CH2NC(a) → CH2(a) + CN(a) on the tungsten (110) surface was studied in harmonic transition-state theory on optB88-vdW//rev-vdW-DF2 (remark: the same calculation in rev-vdW-DF2 missed its lab check on barriers), where its base-10 logarithm of the forward reaction rate constant in s⁻¹ at 200 °C equals 8.0, its base-10 logarithm of the forward reaction rate constant in s⁻¹ at 300 °C equals 8.9, its base-10 logarithm of the forward reaction rate constant in s⁻¹ at 400 °C equals 9.6 and its log₁₀(k_−1/s⁻¹), reverse step, per site with θ = 1 for each reacting adsorbate, T = 300 °C equals -4.3.
Within harmonic transition-state theory on optB88-vdW//rev-vdW-DF2, the reaction Zr(N(CH3)2)2(Cp)* → Zr(N(CH3)2)2* + (Cp)* on Si-terminated ZrSi2(021) (axes c < a < b) (remark: the same calculation in rev-vdW-DF2 missed its lab check on barriers; the saddle has no imaginary mode on a rigid slab; the barrier may be far too high, as the path may not begin at the reactant's lowest pose; DFT didn't follow the whole path) is found to have a base-10 logarithm of the forward reaction rate constant in s⁻¹ at 200 °C of -5.3, a base-10 logarithm of the forward reaction rate constant in s⁻¹ at 300 °C of -1.9, a base-10 logarithm of the forward reaction rate constant in s⁻¹ at 400 °C of 0.5 and a log₁₀(k_−1/s⁻¹), reverse step, per site with θ = 1 for each reacting adsorbate, T = 300 °C of 1.7.